r2SCAN+rVV10 run on IrTaO5 [P21/c, monoclinic] finished: highest magnetic moment on any atom = 0.29 μ_B, magnetic polarization J = 0.00 T, absolute value of the spin polarization at EF = 0.00 %, energy by which FM order is favored over the best competing order = -19 meV per magnetic atom
HSE06 run on MgNi4Zn3 [I4/mmm, tetragonal] finished: computed band-gap energy = 0.00 eV
r2SCAN+rVV10 run on La2ZnNiS5 [Pnma] finished: atomic volume = 21.7 Å³ per atom
r2SCAN run on CaLaO2 [Fd-3m] finished: computed band-gap energy = 0.00 eV